With PBEsol, we obtain for Ge3Si3N8 (Pm) a hole effective mass mh* harmonically averaged over directions of 1.259 mₑ.
With PBE0@PBE, we obtain for monoclinic AsGaInP (Cm) (+0.75% [010] uniaxial strain) a calculated band gap of 1.79 eV.